Computed values

formula  method  remark  result
ligand redistribution TaH2Cl3(g) + SiH4(g) → TaH3Cl2(g) + SiH3Cl(g)  ωB97X-D3(BJ)  -  Δ‡S at 298 K and 1 bar (singlet PES, referenced to separated reactants) -144.3 J/(mol K); zero-point energy correction to the activation enthalpy from separated reactants (singlet pathway) 7.8 kJ/mol
gas-phase oxidative addition Ir(EtCp)(CO) + CH3OH → IrH(CH3O)(EtCp)(CO)  ωB97X-D3(BJ)  -  Δ‡S at 298 K and 1 bar (singlet PES, referenced to separated reactants) -190.4 J/(mol K); zero-point energy correction to the activation enthalpy from separated reactants (singlet pathway) -4.0 kJ/mol
the gas-phase silylation ScCp2Cl + SiH4 → Sc(SiH3)CpCl + CpH  ωB97X-D3(BJ)  -  Δ‡S at 298 K and 1 bar (singlet PES, referenced to separated reactants) -158.8 J/(mol K); zero-point energy correction to the activation enthalpy from separated reactants (singlet pathway) 5.0 kJ/mol
gas-phase reaction InMe2(NiPr2) → InHMe2 + iPrN=CMe2  PBE0-D3(BJ)  not checked against measurements  ΔS‡ (298 K, 1 bar), one step -8 J/(mol K)
gas-phase reaction between Al(CH3)2Cl and atomic F yielding Al(CH2)(CH3)Cl and HF by abstraction  ωB97X-D3(BJ)  -  activation entropy at 298 K and 1 bar relative to the separated reactants on the doublet surface -128.7 J/(mol K); ZPE contribution to ΔH‡ relative to the separated reactants on the doublet surface -5.9 kJ/mol